Simulation summary

[r2SCAN with HSE06 band edges] Na8Si7O18 (R-3m), O vacancy, site 18h at 0.08 0.92 0.09 (remark: The perfect crystal gains by a distortion that a defect or a carrier set off in another calculation, so it is probably unstable at 0 K, and these numbers are for the undistorted form): zero-phonon line for hole capture in charge state 0 = 3.42 eV, reorganization energy for hole capture by the q = 0 defect = 1.75 eV, average phonon energy ⟨ħω⟩ for hole trapping at a defect of charge 0 = 74 meV, lower-bound estimate of the Huang–Rhys parameter S for hole trapping in charge state 0 = 23.6, classical barrier for nonradiative hole capture in charge state 0 = 0.40 eV, emission maximum assuming radiative hole capture by a center of charge 0 = 1.67 eV
[DFT-r2SCAN] Li₂AgPb (F-43m, #216), (100)-oriented surface, top layer a half layer of LiAg, then LiPb: direction-averaged surface stress (tensile positive) = 0.6 N/m